According to DFT-PBEsol, the (1 1 0) facet of PtPdGeSi [Pmc2$_{1}$, no. 26] (9.3 Å thin film) has an E$_{surf}$ of 1.18 J m⁻².
According to DFT (r2SCAN), the (010) surface of HfTiO4 [Pc] (14.8 Å film) (remark: doubtful: it includes the strain energy of another functional's geometry) has an E$_{surf}$ of 1.61 J m⁻².
At the SevenNet-0+D3(BJ) (machine-learned potential) level, the (1 0 0) facet of ordered Sc$_{0.8}$Al$_{0.2}$N [C2/m, no. 12] (18.2 Å thin film) shows an E$_{surf}$ of 3.62 J m⁻².
At the DFT (r2SCAN) level, the (110) surface of FeCoPtNi [P4mm] (7.3 Å film) (remark: doubtful: it includes the strain energy of another functional's geometry) shows an E$_{surf}$ of 2.14 J m⁻².
According to DFT (LDA), the (0 1 0) facet of brookite TiO$_{2}$ (13.8 Å thin film) (remark: doubtful: it includes the strain energy of another functional's geometry) has an E$_{surf}$ of 1.28 J m⁻². Experimentally, TiO2 (brookite, Pbca) has a mean surface energy of 1 J/m² (calorimetry).
At the DFT (r2SCAN) level, the (11-20) surface of TaWMoP3 [P3m1] (8.1 Å film) (remark: doubtful: it includes the strain energy of another functional's geometry) shows an E$_{surf}$ of 2.57 J m⁻².
At the DFT (r2SCAN) level, the (11-20) surface of InGa2Al2Sb5 [R3m] (8.9 Å film) (remark: doubtful: it includes the strain energy of another functional's geometry) shows an E$_{surf}$ of 0.54 J m⁻².
At the DFT (r2SCAN) level, the (0 1 0) facet of Na$_{2}$SeO$_{4}$ [Fddd, no. 70] (10.4 Å thin film) shows an E$_{surf}$ of 0.43 J m⁻².
At the DFT (r2SCAN) level, the (1 1 0) facet of Ba$_{2}$YTaO$_{6}$ [Fm$\bar{3}$m, no. 225] (6.0 Å thin film) shows an E$_{surf}$ of 1.42 J m⁻².
According to RPBE, the (11-20) surface of Mg2CdZnS4 [P3m1] (10.1 Å film) (remark: doubtful: it includes the strain energy of another functional's geometry) has an E$_{surf}$ of 0.41 J m⁻².
According to PET-MAD-S 1.6+D3(BJ) (machine-learned potential), the (1 1 0) facet of rock-salt NaBr (16.7 Å thin film) has an E$_{surf}$ of 0.43 J m⁻². As measured, NaBr (Fm-3m) has a surface energy of 0.178 J/m² ((001) face, extrapolated to 0 K, cleavage or contact angle).
According to PW91, the (110) surface of Si3C2Ge [C2221] (4.5 Å film) (remark: doubtful: it includes the strain energy of another functional's geometry) has an E$_{surf}$ of 1.13 J m⁻².
At the DFT-PBEsol level, the (11-20) surface of InGaSb2 [P3m1] (4.5 Å film) shows an E$_{surf}$ of 0.38 J m⁻².
At the DFT (LDA) level, the (110) surface of ScAlN2 [P4/mmm] (6.5 Å film) (remark: doubtful: it includes the strain energy of another functional's geometry) shows an E$_{surf}$ of 1.51 J m⁻².
According to PET-MAD-S 1.6 (machine-learned potential), the (0 1 0) facet of TaNb$_{2}$CN$_{2}$ [Imm2, no. 44] (8.8 Å thin film) has an E$_{surf}$ of 1.35 J m⁻².
According to WC, the (0 0 1) facet of TaW$_{2}$ [Fmmm, no. 69] (13.5 Å thin film) (remark: doubtful: it includes the strain energy of another functional's geometry) has an E$_{surf}$ of 3.61 J m⁻².